First-principles data

formula; case; functional; remark; reaction enthalpy at 298 K [kJ/mol]
gas-phase reaction Hf(N(CH3)2)3Cp + Si(NH2)4 → Hf(N(CH3)2)3(NH2) + Si(NH2)3(cyclo[CHCHCHCHCH]); "second reactant: a molecular model of an amino group; surface modeled: silicon nitride"; PBE0-D3(BJ)//ωB97X-D3(BJ); not checked against measurements; 127.1
metathesis reaction SiHCl₂CH₃ + Al(CH₃)₃ → SiHCl(CH₃)₂ + Al(CH₃)₂Cl in the gas phase; -; CCSD(T)//ωB97X-D3(BJ); not checked against measurements; -81.3